Computed values

1. delta′-Ti2N, (100) plane strained biaxially by -1%: GFN1-xTB (tight binding) softest optical mode frequency at q = 0 (negative if unstable) 197.0 cm⁻¹